wurtzite AlN [P63mc], P on Al's site, charge -3, spin 1/2, about C1 symmetry, nucleus: N with 3 Al at 1.79 to 1.80 Å, 2.65 Å from the atom with the most spin; HSE06 (remark: this charge is never the stable one); a_iso(¹⁴N): 33.7 MHz; ¹⁴N anisotropic hyperfine constant b (A∥ = a + 2b): 6.76 MHz; quadrupolar coupling constant C_Q for nitrogen-14: 0.19 MHz; EFG asymmetry (V_xx − V_yy)/V_zz: 0.39; Voronoi atomic spin population ρ: 0.139 electrons; integrated s spin density inside the atomic PAW sphere: 0.013 electrons
beta-Si3N4, iron on the silicon site, charge +1, spin 5/2, about Cs symmetry, nucleus: N with 2 Si at 1.70 to 1.72 Å and 1 Fe at 1.84 Å, 1.84 Å from the atom with the most spin, mean of 2 alike; PBEsol on HSE06 geometries (remark: a state with opposed spins is lower; not HSE06's ground state; not a gapped ground state in this method); a_iso(¹⁴N): 3.36 MHz; ¹⁴N anisotropic hyperfine constant b (A∥ = a + 2b): 1.03 MHz; quadrupolar coupling constant C_Q for nitrogen-14: -0.65 MHz; Voronoi atomic spin population ρ: 0.194 electrons
wurtzite GaN [P63mc], Ni on Ga's site, charge -1, spin 1, about C1 symmetry, nucleus: N with 3 Ga at 1.90 to 1.92 Å and 1 Ni at 2.01 Å, 2.01 Å from the atom with the most spin, the higher in isotropic coupling's size of 2 such; PBEsol on HSE06 geometries; a_iso(¹⁴N): 9.24 MHz; ¹⁴N anisotropic hyperfine constant b (A∥ = a + 2b): 2.79 MHz; quadrupolar coupling constant C_Q for nitrogen-14: -0.45 MHz; Voronoi atomic spin population ρ: 0.121 electrons
monoclinic HfO2 [P21/c], interstitial N next to interstitial N, charge +1, spin 1/2, about C1 symmetry, nucleus: N with 1 N at 1.31 Å, 1 O at 1.44 Å and 3 Hf at 2.31 to 2.64 Å, part of the defect, 1.31 Å from the atom with the most spin; r²SCAN on HSE06 geometries (remark: this charge is never the stable one; in a test radical the isotropic part was over 25% off the all-electron value); a_iso(¹⁴N): 25.7 MHz; ¹⁴N anisotropic hyperfine constant b (A∥ = a + 2b): 17.1 MHz
sinoite (Si2N2O), nitrogen vacancy, charge 0, spin 1/2, about C1 symmetry, nucleus: N with 3 Si at 1.71 to 1.73 Å, 1.72 Å from the atom with the most spin; HSE06 (remark: a lower, rearranged state exists; the state is in doubt); a_iso(¹⁴N): 18.2 MHz; ¹⁴N anisotropic hyperfine constant b (A∥ = a + 2b): 1.85 MHz; quadrupolar coupling constant C_Q for nitrogen-14: -2.05 MHz; EFG asymmetry (V_xx − V_yy)/V_zz: 0.19; Voronoi atomic spin population ρ: 0.037 electrons; integrated s spin density inside the atomic PAW sphere: 0.006 electrons
bixbyite In2O3 [Ia-3], nitrogen-nitrogen pair (N_{O}–N_{O}), charge +3, spin 1/2, about C1 symmetry, nucleus: N with 1 N at 1.18 Å and 2 In at 2.40 to 2.45 Å, part of the defect and with the most spin; HSE06; a_iso(¹⁴N): 8.04 MHz; ¹⁴N anisotropic hyperfine constant b (A∥ = a + 2b): 24.2 MHz; quadrupolar coupling constant C_Q for nitrogen-14: 5.11 MHz; EFG asymmetry (V_xx − V_yy)/V_zz: 0.03; Voronoi atomic spin population ρ: 0.430 electrons; integrated s spin density inside the atomic PAW sphere: 0.008 electrons